{"formula": "InAlSe2", "sg": "I-42d", "xc": "HSE06", "mean electron effective mass [m_e]": 0.35}
{"formula": "CBr3F3Ge", "sg": "C2/m", "case": "at 2 GPa", "xc": "r²SCAN+rVV10", "mean electron effective mass [m_e]": 1.43}
{"formula": "MgCdS2", "sg": "P3m1", "case": "on the lattice of MgZnS2", "xc": "HSE06", "mean electron effective mass [m_e]": 0.23}
{"formula": "Y2C3N6", "sg": "C2/m", "case": "+2.4% biaxial strain in the (001) plane", "xc": "SCAN", "mean electron effective mass [m_e]": 0.79}
{"formula": "CsPbBr3", "sg": "P4/mbm", "case": "-3% uniaxial strain along [001], other dimensions held", "xc": "PBEsol", "mean electron effective mass [m_e]": 0.19}
{"formula": "wolframite-type MgWO4", "case": "-1.5% uniaxial strain along [010], other dimensions held", "xc": "TM", "mean electron effective mass [m_e]": 2.14}
{"formula": "C18H10Cl2O2Se2", "sg": "P-1", "xc": "rVV10", "remark": "doubtful", "mean electron effective mass [m_e]": 5.25}
{"formula": "Al4SnGeTe2", "sg": "I-4", "case": "+1.2% uniaxial strain along [110]", "xc": "r²SCAN", "mean electron effective mass [m_e]": 0.23}
{"formula": "LuI3", "sg": "P63/m", "case": "+3.6% shear strain between [0001] and [11-20]", "xc": "PBEsol+D3(BJ)", "remark": "doubtful: the differences between the cells may be largely numerical noise or rounding", "mean electron effective mass [m_e]": 0.73}
{"formula": "Cd2ZnSSe2", "sg": "Cmc21", "xc": "PBEsol", "mean electron effective mass [m_e]": 0.09}
{"formula": "SnGeSSe3", "sg": "P21/m", "xc": "r²SCAN+D3(BJ)", "mean electron effective mass [m_e]": 0.37}
{"formula": "LiYbTe2", "sg": "Fd-3m", "xc": "MS2", "mean electron effective mass [m_e]": 0.35}
{"formula": "Pb4S3Te", "sg": "C2/m", "xc": "PBEsol", "remark": "doubtful", "mean electron effective mass [m_e]": 0.12}
{"formula": "BaPbHf2O6", "sg": "Pmm2", "case": "+6.75% shear strain between [001] and [010]", "xc": "r²SCAN", "mean electron effective mass [m_e]": 0.94}
{"formula": "HfTiNi2Si2", "sg": "R3m", "case": "-1.5% biaxial strain in the (0001) plane", "xc": "r²SCAN", "mean electron effective mass [m_e]": 0.78}
{"formula": "4H-SiC", "case": "+2.4% shear strain between [1-100] and [0001]", "experiment": "unstrained SiC (4H, P63mc): electron mass = 0.36 m_e (conductivity)", "xc": "PBEsol", "remark": "doubtful", "mean electron effective mass [m_e]": 0.35}
{"formula": "C16H22Br6F2As2Sn", "sg": "P-1", "xc": "rev-vdW-DF2", "remark": "doubtful: the cell isn't fully relaxed", "mean electron effective mass [m_e]": 1.62}
{"formula": "MgAg2TiSe4", "sg": "I-4", "xc": "HSE06", "remark": "doubtful", "mean electron effective mass [m_e]": 0.98}
{"formula": "ZnN6", "sg": "C2", "case": "-1% biaxial strain in the (001) plane", "xc": "r²SCAN", "remark": "doubtful", "mean electron effective mass [m_e]": 1.31}
{"formula": "CuPN2", "sg": "I-42d", "case": "-2.4% uniaxial strain along [001], other dimensions held", "xc": "PBEsol", "mean electron effective mass [m_e]": 0.41}
{"formula": "Al2ZnSnN4", "sg": "Pm", "case": "on the lattice of Sc2ZnSnN4", "xc": "r²SCAN", "mean electron effective mass [m_e]": 0.14}
{"formula": "HgZn4S2Te3", "sg": "Cm", "case": "-2.25% biaxial strain in the (001) plane, other dimensions held", "xc": "PBEsol", "mean electron effective mass [m_e]": 0.09}
{"formula": "urea (CH4N2O)", "xc": "LDA", "mean electron effective mass [m_e]": 0.79}
{"formula": "triclinic tetrathiafulvalene (C6H4S4)", "case": "at 4.5 GPa", "xc": "HSE06+D3", "remark": "doubtful", "mean electron effective mass [m_e]": 1.73}
{"formula": "Lu2S3", "sg": "Pnma", "case": "+2% uniaxial strain along [001], other dimensions held", "xc": "PBEsol", "mean electron effective mass [m_e]": 0.41}
{"formula": "CdBeTiSe4", "sg": "I-4", "xc": "PBEsol", "mean electron effective mass [m_e]": 0.64}
{"formula": "Ge2Bi2Te5", "case": "isolated sheet", "xc": "r²SCAN", "mean electron effective mass [m_e]": 0.11}
{"formula": "Y6ScInN8", "sg": "C2/m", "xc": "optB88-vdW", "mean electron effective mass [m_e]": 0.27}
{"formula": "Ba3Tb2O5Cl2", "sg": "I4/mmm", "xc": "r²SCAN", "mean electron effective mass [m_e]": 0.63}
{"formula": "CsBe2I5", "sg": "C2", "xc": "GAM", "mean electron effective mass [m_e]": 0.32}
{"formula": "InS", "sg": "Pnnm", "case": "+1.5% shear strain between [010] and [001]", "experiment": "unstrained InS (orthorhombic, Pnnm): electron mass = 0.4 m_e", "xc": "GLLB-SC", "mean electron effective mass [m_e]": 0.39}
{"formula": "C10H12As2O8S2", "sg": "P-1", "xc": "rVV10", "remark": "doubtful", "mean electron effective mass [m_e]": 1.33}